First-principles data

Task: estimate the r2SCAN+rVV10 result for Er on As's site in As2Se3 (space group C2/m) (on the 4i site with 6 Se neighbours at a mean 2.68 Å) (remark: this charge state isn't settled).
Answer: QTAIM charge of the Er atom with the defect in the -2 charge state 1.80 e